Calculations on MgSrSi(100) surface (space group Pnma) (7.7 Å film) with HSE12s yield an electron affinity of 3.2 eV.
Calculations on an ultrathin sheet of UO2F2 (space group R-3m) (2 layers) with r²SCAN yield an electron affinity of 6.4 eV.
Calculations on ordered In0.8Ga0.2P(100) surface (space group I-4) (9.1 Å film) with HSE06 yield an electron affinity of 3.2 eV.
Calculations on ordered In0.2Al0.8As0.4Sb0.6(010) surface (space group Cm) (8.5 Å film) with LDA yield an electron affinity of 4.2 eV.
With HSE06, we obtain for Ni2Ge3O8(110) surface (space group C2/m) (9.8 Å film) an electron affinity of 4.1 eV.
Calculations on ordered Sr0.75Ca0.25S(110) surface (space group P4/mmm) (14.7 Å film) with GGA-PBEsol yield an electron affinity of 2.3 eV.
With vdW-DF-cx, we obtain for FeRbO6I(11-20) surface (space group P312) (7.5 Å film) an electron affinity of 6.0 eV.
Calculations on an ultrathin sheet of ordered SnS0.5Se0.5 (space group Pmc21) (1 layer) with r2SCAN+rVV10 yield an electron affinity of 3.2 eV.
With r²SCAN, we obtain for the (100) surface of CaBe2N2 (space group I4/mcm) (8.3 Å film) an electron affinity of 2.7 eV.
With AM05, we obtain for AlCaSiH(11-20) surface (space group P3m1) (8.2 Å film) an electron affinity of 3.6 eV.
With HSEsol, we obtain for the (010) surface of Sn2Ge3S2Se3 (space group Cm) (5.9 Å film) an electron affinity of 4.0 eV.
Calculations on LiKS(11-20) surface (space group P63/mmc) (4.2 Å film) with r²SCAN yield an electron affinity of 1.2 eV.
With r²SCAN, we obtain for I substituting for Br in a sheet of YFBr2 (1 in 18) an electron affinity of 3.5 eV.
Calculations on an ultrathin sheet of Sn3Ti2S4Se6 (space group Cm) (1 layer) with HSE06+D3(BJ) (remark: doubtful) yield an electron affinity of 5.3 eV.
Calculations on a sheet of AsSe2 (space group C2/m) (2 layers) with PBEsol+D3 yield an electron affinity of 4.3 eV.
Calculations on the (010) surface of BaSr4O5 (space group C2/m) (7.3 Å film) with BEEF-vdW yield an electron affinity of 2.0 eV.
Calculations on the (010) surface of Cu2CdGeS3Se (space group Cm) (7.8 Å film) with r2SCAN+rVV10 yield an electron affinity of 4.2 eV.
Calculations on an ultrathin sheet of BaSbSe2F (space group P21/c) (2 layers) with PBEsol+D3(BJ) yield an electron affinity of 4.4 eV.
Calculations on Zn2MgP2(11-20) surface (space group P-3m1) (5.9 Å film) with HISS yield an electron affinity of 4.0 eV.
With r2SCAN+SOC, we obtain for Cu2GeS3(010) surface (space group Imm2) (22.1 Å film) an electron affinity of 4.8 eV.
Calculations on ordered CdSe0.5Te0.5(110) surface (space group I-42d) (8.9 Å film) with TASK yield an electron affinity of 3.2 eV.
With mTASK, we obtain for Al2GaAs3(010) surface (space group Pmn21) (12.1 Å film) an electron affinity of 3.5 eV.
Calculations on ordered BaAgAs0.5Sb0.5(11-20) surface (space group P-6m2) (9.4 Å film) with HSE06 yield an electron affinity of 2.7 eV.
Calculations on Ag2SeO4(001) surface (space group Fddd) (9.4 Å film) with r2SCAN+D3(BJ) yield an electron affinity of 5.3 eV.